Calculated properties

cubic BN (F-43m), substitutional vanadium impurity at the boron site, μ_tot(q = +2) = 0 μB, μ_tot(q = +1) = 1 μB | DD-r2SCAN (remark: such values missed their lab check) | Eem^vert (e⁻ capture, initial q = +2): 5.57 eV | vertical valence-band-to-defect transition energy, initial charge +2: 1.11 eV
Si(100)-(2×1):Cl with one Cl on each dimer atom, etch step (*Si)2SiCl2 + Br(g) → (*Si)SiBrCl2 + *Si• (Br• breaking the Si-Si back bond; once the site has reacted with 1 Cl2), cell area 1.18 nm² | RPBE//r2SCAN+rVV10 (remark: r2SCAN+rVV10 missed its lab check on barriers; includes the strain of a crowded layer; semilocal DFT tends to lower or remove radicals' barriers; the path was followed in a higher electronic state) | activation energy from the adsorbed state: 0.50 eV | backward reaction barrier: 1.54 eV
Rh(CH2CHCH2)3* → Rh(CH2CHCH2)2(CH2CHCH)* + H* on Rh(211) already carrying 7.9 × 10¹⁴ NH/cm², A = 1.78 nm² | harmonic transition-state theory on r2SCAN+rVV10//rev-vdW-DF2 (remark: the same calculation in rev-vdW-DF2 missed its lab check on clean surfaces' barriers; the layer rearranges into a higher form than its reference, and a lower one may exist; the barrier may be too low, as DFT didn't follow the whole path; the slab's lower magnetic state isn't used; may be too fast, as any rise to the separated fragments isn't counted) | log10 of the reactive sticking probability at 300 °C, assuming no blocking by the layer: 0.0
cubic InAl3As4 (P-43m), substitutional cobalt impurity at the aluminum site, ordered phase of the alloy | r2SCAN (remark: this charge state isn't settled) | nearest-neighbour Co–As distance, charge state 0: 2.37 Å | Δr(Co) from the lattice site, q = 0: 0.01 Å
Si dangling bond (backed by two Si and one O) with added O near the interface of Al2O3 on Si(001), bottom interface Si(001)/Al2O3, no. 2, 0.6 Å on the Si side | HSE06 (remark: one site in one model; the site was built around H, so may be tight; a lower structure may be missing; the passivant also bonds to other atoms; not checked against measurements) | energy gain on capture of a free O atom (positive if bound) without change of the charge state -1: 7.53 eV | binding energy referenced to a single O atom in vacuum (p-type limit with EF at the Si VBM, positive for exothermic binding): 6.72 eV | BE relative to gas-phase atomic O (EF = (EC + EV)/2 of Si, positive = favorable binding): 7.53 eV | energy required to remove O as a free atom with EF at the bottom of the Si conduction band: 7.53 eV
bare Al(111) slab, surface Al atom (bonded to 6 Al, and to N of the adsorbate; 0.6 Å above the adsorbate-free surface's top heavy atom; one of 2 alike) beside intact adsorbed ZrCp(NMe2)3, surface coverage 0.91 nm⁻² | PBEsol ΔSCF on r2SCAN+rVV10 geometries (remark: its lab check passed, but had no case like this; partly dissociated, with a bond stretched by over 18%) | EB(Al 2p3/2) (EF = 0, calibrated to one experimental line): 72.93 eV | Al 2p3/2 relative binding energy (substrate line set to zero): 0.29 eV
MgO, vacancy–titanium defect pair (V(Mg)–Ti(Mg)), charge -1, spin 1/2, about Cs symmetry, nucleus: Ti with 6 O at 1.95 to 2.17 Å, part of the defect and with the most spin | HSE06 (remark: not checked against measurements) | CQ(⁴⁷Ti): 36.5 MHz | EFG asymmetry parameter η: 0.23
monoclinic HfO2(001) film on an amorphous SiO2 substrate, O atom (bonded to 4 Hf at 1.95 to 2.36 Å; 3.0 Å from the defect's centre; 2.7 Å into the monoclinic HfO2 from the interface) at an O vacancy (charge +2; 3.5 Å into the monoclinic HfO2 from the interface) in a stack | HSE06 ΔSCF (remark: atoms' shifts narrowly missed their lab check; one small model of the interface; atoms move off their sites; the defect has rebonded away from its first site) | defect-induced shift in the O 1s binding energy of the same atom: 1.31 eV
a-HfO2 surface, no adsorbates, ligand transfer O* + CF4 → O-CF3* + F*, which hands F to a top Hf atom (originally bonded to 5 O), cell area 1.19 nm² | transition-state theory on rev-vdW-DF2//r2SCAN+rVV10 (remark: not checked against measurements; a lower path may exist; one patch of a glass that a learned potential made) | lg(r/s⁻¹) per free surface site at 150 °C, starting from the gas at a pressure of 1 Torr: -12.9 | lg(r/s⁻¹) per free surface site at 250 °C, starting from the gas at a pressure of 1 Torr: -10.0 | lg(r/s⁻¹) per free surface site at 350 °C, starting from the gas at a pressure of 1 Torr: -8.0 | log10(k/s⁻¹) from the adsorbed state at 150 °C: -5.6 | log10(k/s⁻¹) from the adsorbed state at 250 °C: -2.2 | log10(k/s⁻¹) from the adsorbed state at 350 °C: 0.1
TiSi (Pnma), interstitial C next to a vacancy of Ti, in a hole beside the vacant site | r2SCAN | relaxation volume V_rel calculated with a supercell of 192 lattice sites: 2.9 Å³ | shortest defect–Si distance: 1.89 Å | d(C–vac): 2.90 Å | net atomic charge of the C defect atom from Bader analysis: -2.41 e
GaAs, hydrogen–silicon defect pair (H(i)–Si(Ga)), charge +1, spin 1/2, about C3v symmetry, nucleus: As with 4 Ga at 2.43 to 2.46 Å, 3.66 Å from the atom with the most spin, mean of 3 alike | DD-PBE0 on HSE06 geometries (remark: this charge is never the stable one; the isotropic part lacks core polarization) | Fermi contact hyperfine constant of ⁷⁵As: 41.8 MHz | ⁷⁵As dipolar hyperfine coupling A_dip (A∥ = A_iso + 2A_dip): 6.54 MHz
zinc-blende SiGe (F-43m), substitutional palladium impurity at the silicon site, an ordered alloy, charge +1, spin 1/2, about C3v symmetry, nucleus: Si with 4 Ge at 2.40 Å, 10.02 Å from the atom with the most spin, mean of 3 alike | r2SCAN on HSE06 geometries (remark: sensitive to the k-mesh) | atomic spin population (Voronoi partitioning): 0.009 electrons
H interstitial in an amorphous In-Sn mixed oxide (In:Sn = 1:1 by moles of metal) | HSE06 (relaxed in HSE06) (remark: a learned potential made the glass; not checked against measurements; in r2SCAN it would probably ionise first at some sites; a larger cell would probably lower r2SCAN's barrier at some sites) | SD over sites of the lowest one-hop barrier, H moving among the metal atoms, q = -1: 0.33 eV
bilayer of a-ZrO2 on top of a-Al2O3, O atom (bonded to 4 Al at 1.78 to 2.16 Å; 4.9 Å from the defect's centre; 3.3 Å into the amorphous Al2O3 from the interface) at interstitial H (charge +1; 1.8 Å into the amorphous Al2O3 from the interface) in a stack | PBEsol ΔSCF on HSE06 geometries (remark: atoms' shifts narrowly missed their lab check; one small model of the interface; includes this model's interface dipole) | ΔBE(O 1s) vs. the interior mean of defect-free amorphous ZrO2: 1.47 eV | initial-state contribution to the O 1s core-level shift relative to the mean line position inside defect-free amorphous ZrO2: 0.41 eV | core-hole relaxation contribution to the O 1s chemical shift vs. the defect-free a-ZrO2 interior average: 1.06 eV
hydroxylated α-Al2O3(0001) slab carrying 15.3 bridging OH groups per square nanometer of surface, Hf atom (in a molecule with no bond to the surface; bonded to O and 11 C) of intact adsorbed Hf(MeCp)2Me(OMe), surface coverage 0.73 nm⁻² | r2SCAN ΔSCF on r2SCAN+rVV10 geometries (remark: its lab check passed, but had no case like this; its calibration, in a metal, may not carry over; less sure for a transition metal in a compound) | Hf 4f7/2 core-level binding energy (CLBE, from the surface's pre-adsorption vacuum level, aligned to one measured peak): 20.21 eV
indium-doped wurtzite GaN (8.33% of cation sites), film orientation (0001), biaxial strain +1%, one Ga44In4N48 SQS, switching path: uniform, via layered hexagonal | LDA (remark: not checked against measurements) | ferroelectric switching barrier: 519.3 meV per formula unit | ΔE between final and initial polarization states, E_final − E_initial, with dopants kept on their original sites: 0.0 meV per formula unit | Ps along c (ΔP/2): 129.9 μC/cm2
reaction Co(tmeda)Cl2(g) + 5/3 Al(N(CH3)2)3(g) → CoAl(s) + 2/3 AlCl3(g) + 5 CH3NCH2(g) + 3/2 C2H4(g) + 2 HCN(g) + 9/2 H2(g) + CH4(g), tmeda: tetramethylethylenediamine | r2SCAN+rVV10//rev-vdW-DF2 (remark: this method missed its lab check, putting depositions too far uphill) | reaction energy from total electronic energies: 10.85 eV | free energy of reaction, ΔGr, at 200 °C and a partial pressure of 1 bar for each gas: 0.50 eV | free energy of reaction, ΔGr, at 300 °C and a partial pressure of 1 bar for each gas: -1.29 eV | free energy of reaction, ΔGr, at 400 °C and a partial pressure of 1 bar for each gas: -3.09 eV
a-InGaO (In:Ga = 3:1), O atom (neighbours Ga at 1.87 Å (which has 4 O), Ga at 1.92 Å (4 O), In at 2.33 Å (6 O), In at 2.34 Å (5 O); 2.58 Å from the defect) at an O vacancy (charge +2; the missing O was bonded to 2 In and 2 Ga; nearest metals Ga at 2.2 Å, Ga at 2.3 Å, In at 2.3 Å, In at 2.4 Å and Ga at 3.6 Å), 1 eV line broadening, absolute energy scale set by the measured peak of ZnO | r2SCAN with a full core hole (remark: not checked against measurements; a learned potential made the glass) | O K-edge absorption intensity at the top of peak 1 of 3 (as a cross section): 1.30 Mb | O K-edge XAS peak cross-section (peak 2 of 3): 0.67 Mb | O K-edge XANES peak cross-section (peak 3 of 3): 0.40 Mb
first transition state in the aqueous cleavage of the Si-Sb bond of SiH2(OH)-SbH2 (a cluster model of antimony-doped silicon) by F⁻ with NH4⁺, 3 further explicit waters, etchant at 1 mol/L, its parts already together, associative path; at this point: Si-F forms | B3LYP-D4/C-PCM (remark: the vibrations don't confirm a saddle) | distance between the central Si and the leaving Sb: 2.596 Å | forming Si–F bond distance: 2.430 Å | bond angle between the attacking and departing groups: 77 deg
reaction Cu(P(CH3)3)(Cp)* → Cu(cyclo[CCHCHCHCH])(P(CH3)3)* + H* on Al-terminated θ-CuAl2(001) precovered with 6.0 C2H5 per nm², A = 1.83 nm² | harmonic transition-state theory on RPBE//rev-vdW-DF2 (remark: the surface itself rearranges; it may split as it lands; the barrier may be too high, as the path starts above the reactants' lowest state; the layer rearranges into a higher form than its reference, and a lower one may exist; the search may have missed a lower arrangement of the layer; may be too fast, as any rise to the separated fragments isn't counted; the reactant is unbound in this method, so this means little) | log10 of the rate constant of the forward reaction in s⁻¹ at 200 °C: -29.2 | log10 of the rate constant of the forward reaction in s⁻¹ at 300 °C: -22.0 | log10 of the rate constant of the forward reaction in s⁻¹ at 400 °C: -16.9
Ru(0001), with a quarter layer of O in hcp hollows (2×2), O atom (bonded to S, and to Ru of the surface) of intact adsorbed SO2, coverage 0.99 per nm² | r2SCAN+rVV10 | O-S bond distance: 1.54 Å | adsorbate–surface O–Ru bond length: 2.14 Å | height along the surface normal, measured from the adsorbate-free slab's topmost heavy atom: 0.9 Å
amorphous SiO2 surface with 4.1 OH groups per nm², band of the Si-O stretch of O bonded to Hf and Si (mixed with the bend of OH bonded to Si; 2 modes per cell) at the reacting site before the step O-H* + O-Hf(NEtMe)3* → (O)2Hf(NEtMe)2* + HNEtMe (earlier: Hf(NEtMe)4 binds at O-H and loses NEtMe as HNEtMe), simulation cell of 1.5 nm² | PBEsol (remark: not checked against measurements; one small patch, and a learned potential made the glass; rough, from few k-points) | infrared band strength per cell, summed over the two in-plane axes: 310 km/mol
wurtzite AlN (P63mc), Li on Al's site next to Ti on Al's site, charge 0, spin 1/2, about Cs symmetry, nucleus: N with 4 Al at 1.89 to 1.91 Å, 2.88 Å from the atom with the most spin, mean of 2 alike | DD-PBE0 on HSE06 geometries | isotropic hyperfine parameter A_iso of ¹⁴N: 3.52 MHz | ¹⁴N anisotropic hyperfine constant b (A∥ = a + 2b): 2.48 MHz | ¹⁴N nuclear quadrupole coupling constant: 0.20 MHz | atomic spin population (Voronoi partitioning): 0.043 electrons
hexagonal ZrB2 (P6/mmm), substitutional magnesium impurity at the zirconium site | optB86b-vdW on r2SCAN geometries (remark: not checked against measurements; may not be converged with the cell's size) | solution energy of Mg relative to bulk Mg and bulk Zr: 2.79 eV